P6_3mc GaN with a substitutional P_N concentration of 6.1×10²⁰ cm⁻³ (1.39% of N sites), periodic array of neutral dopants, at the undoped r2SCAN lattice, no spin-orbit coupling | r²SCAN (remark: not checked against measurements) | root-mean-square matrix element for electron scattering by dopants, multiplied by the cell volume, at wavevector transfer 0.40 Å⁻¹ and 0.65 eV from the band edge: 27 eV Å³
vanadium-doped β-Ga2O3 (C2/m) at a doping level of 6.3×10²⁰ cm⁻³ (1.67% of the gallium sites), periodic array of neutral dopants, site beside 6 O, at the undoped r2SCAN lattice, no spin-orbit coupling | LAK on r2SCAN geometries (remark: not checked against measurements) | root-mean-square matrix element for electron scattering by dopants, multiplied by the cell volume, at wavevector transfer 0.56 Å⁻¹ and 0.92 eV from the band edge: 38 eV Å³
bulk ZnO (P63mc) in which phosphorus occupies 6.25% of the zinc positions (impurity density 2.6×10²¹ cm⁻³), periodic array of neutral dopants, at the undoped r2SCAN lattice, site symmetry m, no spin-orbit coupling | r²SCAN (remark: not checked against measurements) | root-mean-square matrix element for electron scattering by dopants, multiplied by the cell volume, at wavevector transfer 0.60 Å⁻¹ and 1.05 eV from the band edge: 180 eV Å³
titanium-doped Zn2SnO4 (P4122) (Ti on 6.25% of Sn sites, 7.7 × 10²⁰ Ti atoms per cm³), periodic array of neutral dopants, at the undoped r2SCAN lattice, no spin-orbit coupling | r²SCAN (remark: not checked against measurements) | root-mean-square matrix element for electron scattering by dopants, multiplied by the cell volume, at wavevector transfer 0.63 Å⁻¹ and 1.11 eV from the band edge: 57 eV Å³
Sc-doped GaSb (F-43m, 5.5×10²⁰ cm⁻³, 3.12% of Ga sites substituted), periodic array of neutral dopants, at the undoped r2SCAN+rVV10 lattice, no spin-orbit coupling | r²SCAN (remark: not checked against measurements) | root-mean-square matrix element for electron scattering by dopants, multiplied by the cell volume, at wavevector transfer 0.89 Å⁻¹ and 0.14 eV from the band edge: 68 eV Å³
S-substituted 4H-SiC (P63mc, 2.78% of Si atoms replaced, dopant density 1.3×10²¹ cm⁻³), periodic array of neutral dopants, site beside 4 C (hexagonal), at the undoped r2SCAN lattice, site symmetry m, no spin-orbit coupling | LAK on r2SCAN geometries (remark: not checked against measurements; another form is close in energy, and other methods may prefer it) | root-mean-square matrix element for electron scattering by dopants, multiplied by the cell volume, at wavevector transfer 0.79 Å⁻¹ and 0.40 eV from the band edge: 43 eV Å³
HfS2 in space group P-3m1 doped to 3.1×10²⁰ cm⁻³ with V on the Hf sublattice (2.08% of sites), bulk layered crystal, periodic array of neutral dopants, at the undoped r2SCAN+rVV10 lattice, no spin-orbit coupling | TASK on r2SCAN+rVV10 geometries (remark: not checked against measurements) | root-mean-square matrix element for electron scattering by dopants, multiplied by the cell volume, at wavevector transfer 1.00 Å⁻¹ and 0.00 eV from the band edge: 29 eV Å³
hexagonal 2H-MoS2 (P63/mmc) with S sites 2.08% occupied by I (7.7×10²⁰ dopants/cm³), bulk layered crystal, periodic array of neutral dopants, at the undoped r2SCAN+rVV10 lattice, no spin-orbit coupling | r2SCAN on r2SCAN+rVV10 geometries (remark: not checked against measurements; its carriers are neither clearly free nor bound) | root-mean-square matrix element for electron scattering by dopants, multiplied by the cell volume, at wavevector transfer 1.32 Å⁻¹ and 0.00 eV from the band edge: 10 eV Å³
Zn2SnO4 (P4122) with F on 1.56% of the O sites (7.7×10²⁰ cm⁻³), periodic array of neutral dopants, site beside 3 Zn and 1 Sn, at the undoped r2SCAN lattice, site symmetry 1, no spin-orbit coupling | TASK on r2SCAN geometries (remark: not checked against measurements; another form is close in energy, and other methods may prefer it) | root-mean-square matrix element for electron scattering by dopants, multiplied by the cell volume, at wavevector transfer 0.63 Å⁻¹ and 1.11 eV from the band edge: 56 eV Å³
cubic SrTiO3 (Pm-3m) doped with H on 2.08% of the O sites (1.0×10²¹ cm⁻³), periodic array of neutral dopants, at the undoped r2SCAN lattice, no spin-orbit coupling | TASK on r2SCAN geometries (remark: not checked against measurements) | root-mean-square matrix element for electron scattering by dopants, multiplied by the cell volume, at wavevector transfer 0.80 Å⁻¹ and 0.09 eV from the band edge: 2 eV Å³
Ti-doped InGaZnO4 (R3m, 25% of Zn sites substituted, 3.1×10²¹ cm⁻³), crystal with Ga and Zn in separate layers, periodic array of neutral dopants, at the undoped r2SCAN lattice, site symmetry m, no spin-orbit coupling | HSE06 on r2SCAN geometries (remark: not checked against measurements; another form is close in energy, and other methods may prefer it) | root-mean-square matrix element for electron scattering by dopants, multiplied by the cell volume, at wavevector transfer 1.12 Å⁻¹ and 2.69 eV from the band edge: 11 eV Å³